DFT results

TiRh₃ (space group #221) by phonons alone in r2SCAN, at 300 K -> electronic mean free path ℓ at T = 300 K calculated with r²SCAN 7.1 nm
CaCu5-type LaCu5 (space group P6/mmm) by phonons alone in r2SCAN, at 300 K -> electronic mean free path ℓ at T = 300 K calculated with r²SCAN 5.1 nm